DFT results

With rev-vdW-DF2, we obtain for CH3NH2 adsorbed on Cu(111) a minimum adsorbate–surface N–Cu distance of 2.11 Å, an adsorbate C–H bond length of 1.10 Å, an adsorbate C–N bond length of 1.48 Å and an adsorbate N–H bond length of 1.03 Å.